DFT results

Ca4Ni3C5 (#12)
functional: r²SCAN
ΔEf: 0.07 eV per atom